Simulation summary

The recoil ejection of H from the surface of initially bare Si(100), with buckled dimers (p(2×2)), then modified (added HCl: 6.8 per nm²) (kick along the outward normal to the H atom, which has 1 H-Si bond to the surface and lies 1.87 Å below the highest atom, 1.18 nm² cell at 0 K, one trajectory after a recoil of 3.861 eV) was studied in r2SCAN molecular dynamics, where its outward normal displacement of H at t = 50.95 fs equals 3.51 Å.
Within r2SCAN molecular dynamics, the recoil ejection of H from the surface of HCl-modified Ge(100) (0.8 HCl nm⁻² added to the bare p(2×2) buckled-dimer surface) (H coordinated to 1 Ge of the surface and sitting 0.52 Å below the top atom, one run after a 3.266 eV kick straight out along the normal, lateral cell area 1.28 nm², 0 K) is found to have an outward normal displacement of H at t = 2.28 fs of 0.53 Å, an outward normal displacement of H at t = 5.35 fs of 1.05 Å, an outward normal displacement of H at t = 10 fs of 1.56 Å and an outward normal displacement of H at t = 16.69 fs of 2.07 Å.